Computed values

[DFT (PBEsol)] yttrium indium nitride Y2InN3 (P-3m1, trigonal), 10 GPa (remark: without LO-TO splitting): ω_max(Γ) = 594 cm-1
[PET-OMAD-S+D3(BJ) (machine-learned potential)] Cd2HgZnS4 (P3m1), P3m1 order with 20% unlike pairs: mean atomic volume = 22.8 Å³ per atom
[DFT (PBE)] GeBiSbTe4, sheet, +1.5% uniaxial strain along a shortest lattice vector: avg. NN distance r_NN = 3.022 Å, thickness d from the bottommost to the topmost atom = 10.91 Å, shortest Bi–neighbor distance in the first coordination shell = 3.057 Å, d_max from Bi to its first coordination shell = 3.289 Å, in-plane lateral strain = -0.328 %
[HSE06@PBE] SiGeC14 (Imm2), +3% biaxial strain in the (001) plane: computed energy gap = 2.55 eV